Computed values

According to r2SCAN+U, Cs2MgMnF6 (R-3m) (remark: the magnetic order is undecided) has a largest atomic magnetic moment of 4.26 μ_B, a Js of 0.00 T and a ferromagnetic stabilization energy relative to the lowest competing magnetic order of 0.0 meV per magnetic atom.

According to r2SCAN+U, KFeVO4 (Cc) has a largest atomic magnetic moment of 3.29 μ_B, a Js of 0.00 T and a ferromagnetic stabilization energy relative to the lowest competing magnetic order of -6 meV per magnetic atom.

At the r2SCAN level, Cu3Co3O8 (C2221) shows a largest atomic magnetic moment of 2.56 μ_B and a Js of 0.00 T.

According to r2SCAN, MgVO3 (R3c) (remark: the magnetic order is undecided) has a largest atomic magnetic moment of 0.83 μ_B, a Js of 0.24 T, an absolute value of the spin polarization at EF of 100 % and a ferromagnetic stabilization energy relative to the lowest competing magnetic order of 1.3 meV per magnetic atom.

At the PBE level, Al3VO6 (R32) shows a largest atomic magnetic moment of 1.48 μ_B, a Js of 0.26 T, an absolute value of the spin polarization at EF of 100 % and a ferromagnetic stabilization energy relative to the lowest competing magnetic order of 0.0 meV per magnetic atom.

At the r2SCAN level, RuOF (Pmn21) shows a largest atomic magnetic moment of 0.30 μ_B, a Js of 0.00 T and a ferromagnetic stabilization energy relative to the lowest competing magnetic order of -26 meV per magnetic atom.

At the PBE level, CrSI (P42/mmc) shows a largest atomic magnetic moment of 2.76 μ_B, a Js of 0.47 T, an absolute value of the spin polarization at EF of 100 % and a ferromagnetic stabilization energy relative to the lowest competing magnetic order of 5 meV per magnetic atom.

At the r2SCAN level, Ac2CuNiO5 (Cmmm) shows a largest atomic magnetic moment of 1.46 μ_B, a Js of 0.00 T and a ferromagnetic stabilization energy relative to the lowest competing magnetic order of -85 meV per magnetic atom.

At the r2SCAN+D4 level, MoOF3 (I4mm) shows a largest atomic magnetic moment of 0.40 μ_B, a Js of 0.00 T and a ferromagnetic stabilization energy relative to the lowest competing magnetic order of -92 meV per magnetic atom.

According to r2SCAN+U, Zn2FeCr3O8 (R-3m) has a largest atomic magnetic moment of 3.99 μ_B, a Js of 0.00 T and a ferromagnetic stabilization energy relative to the lowest competing magnetic order of -34 meV per magnetic atom.

According to r2SCAN+rVV10, Ba3Gd2Th5As10 (R-3m) (remark: the magnetic order is undecided) has a largest atomic magnetic moment of 7.05 μ_B, a Js of 0.28 T, an absolute value of the spin polarization at EF of 1 % and a ferromagnetic stabilization energy relative to the lowest competing magnetic order of 0.0 meV per magnetic atom.

According to r2SCAN, Gd2Th4O11 (Cm) has a largest atomic magnetic moment of 6.86 μ_B, a Js of 0.00 T and a ferromagnetic stabilization energy relative to the lowest competing magnetic order of -1 meV per magnetic atom.

At the r2SCAN+U level, K3Ni2F8 (Amm2) (remark: the magnetic order is undecided) shows a largest atomic magnetic moment of 1.73 μ_B, a Js of 0.00 T and a ferromagnetic stabilization energy relative to the lowest competing magnetic order of -48 meV per magnetic atom.

According to r2SCAN, TlRu(SO4)2 (R-3) (remark: the magnetic order is undecided) has a largest atomic magnetic moment of 0.64 μ_B, a Js of 0.00 T and a ferromagnetic stabilization energy relative to the lowest competing magnetic order of 0.0 meV per magnetic atom.

At the r2SCAN+rVV10 level, MoNBr2 (Ama2) (remark: the magnetic order is undecided) shows a largest atomic magnetic moment of 0.42 μ_B, a Js of 0.12 T and a ferromagnetic stabilization energy relative to the lowest competing magnetic order of 0.0 meV per magnetic atom.

According to r2SCAN, U5Si4 (C2/m) has a largest atomic magnetic moment of 1.32 μ_B, a Js of 0.00 T, an absolute value of the spin polarization at EF of 0.0 % and a ferromagnetic stabilization energy relative to the lowest competing magnetic order of -9 meV per magnetic atom.

According to r2SCAN+rVV10, TcN4Cl2 (I4/mmm) has a largest atomic magnetic moment of 0.51 μ_B, a Js of 0.00 T, an absolute value of the spin polarization at EF of 0.0 % and a ferromagnetic stabilization energy relative to the lowest competing magnetic order of -6 meV per magnetic atom.

At the r2SCAN level, Mn2Ge (F-43m) shows a largest atomic magnetic moment of 3.68 μ_B, a Js of 0.07 T and an absolute value of the spin polarization at EF of 33 %.

According to r2SCAN, V2Mn4BeB2 (I4/mcm) has a largest atomic magnetic moment of 2.42 μ_B, a Js of 0.00 T and an absolute value of the spin polarization at EF of 0.0 %.

According to r2SCAN, Eu2Rh3Ir (P63/mmc) has a largest atomic magnetic moment of 6.69 μ_B, a Js of 1.40 T, an absolute value of the spin polarization at EF of 62 % and a ferromagnetic stabilization energy relative to the lowest competing magnetic order of 30 meV per magnetic atom.

At the r2SCAN level, Th2Co12Ni5 (R-3m) shows a largest atomic magnetic moment of 1.85 μ_B, a Js of 1.03 T, an absolute value of the spin polarization at EF of 63 % and a ferromagnetic stabilization energy relative to the lowest competing magnetic order of 93 meV per magnetic atom.

According to r2SCAN+rVV10, VOF (P21/m) has a largest atomic magnetic moment of 1.56 μ_B and a Js of 0.78 T.

At the r2SCAN level, lithium iron sulfide (P3m1) shows a largest atomic magnetic moment of 3.21 μ_B and a Js of 0.00 T.

At the r2SCAN level, Na2IrO4 (C2/c) shows a largest atomic magnetic moment of 0.92 μ_B, a Js of 0.00 T and a ferromagnetic stabilization energy relative to the lowest competing magnetic order of -143 meV per magnetic atom.

According to r2SCAN, MnCuSb2 (P-3m1) has a largest atomic magnetic moment of 3.67 μ_B, a Js of 0.00 T, an absolute value of the spin polarization at EF of 0.0 % and a ferromagnetic stabilization energy relative to the lowest competing magnetic order of -48 meV per magnetic atom.

According to r2SCAN, K2Fe4O7 (P-31m) has a largest atomic magnetic moment of 3.85 μ_B, a Js of 0.00 T and a ferromagnetic stabilization energy relative to the lowest competing magnetic order of -392 meV per magnetic atom.

At the r2SCAN level, RhF4 (Fdd2) shows a largest atomic magnetic moment of 0.51 μ_B, a Js of 0.19 T and a ferromagnetic stabilization energy relative to the lowest competing magnetic order of 1 meV per magnetic atom.

At the r2SCAN level, Li2ZrV2O5 (C2/c) shows a largest atomic magnetic moment of 1.98 μ_B, a Js of 0.00 T and a ferromagnetic stabilization energy relative to the lowest competing magnetic order of -297.3 meV per magnetic atom.

According to r2SCAN, Mn5Fe2Ir9 (I4/mmm) has a largest atomic magnetic moment of 3.58 μ_B, a Js of 0.10 T, an absolute value of the spin polarization at EF of 33 % and a ferromagnetic stabilization energy relative to the lowest competing magnetic order of -179 meV per magnetic atom.

At the r2SCAN+U level, MgNiGeO4 (Imma) shows a largest atomic magnetic moment of 1.67 μ_B, a Js of 0.00 T and a ferromagnetic stabilization energy relative to the lowest competing magnetic order of -98 meV per magnetic atom.

At the r2SCAN level, TaReFe2B2 (Pmn21) shows a largest atomic magnetic moment of 2.15 μ_B, a Js of 0.00 T, an absolute value of the spin polarization at EF of 0.0 % and a ferromagnetic stabilization energy relative to the lowest competing magnetic order of -48.3 meV per magnetic atom.

At the r2SCAN+U level, K2Mn5F12 (R-3) shows a largest atomic magnetic moment of 4.29 μ_B, a Js of 0.23 T and a ferromagnetic stabilization energy relative to the lowest competing magnetic order of -23 meV per magnetic atom.